DFT results

| Formula | Symmetry | Method | Volume per atom [Å3/atom] |
|---|---|---|---|
| Ca3Pd2Ag | P4/mmm | DFT (PBEsol) | 22.0 |
| Ag2CuPSe4 | C2 | r2SCAN meta-GGA | 23.3 |